an As vacancy near the interface of pseudomorphic Al0.25Ga0.75As on GaAs(001), 2.1 Å into the Al0.25Ga0.75As from interface 1, at a site bonded to 1 Al + 3 Ga by HSE06 (remark: one site in one model; this method missed its lab check) -> isotropic 27Al hyperfine parameter at the most spin-polarized atom in charge state +2 161.7 MHz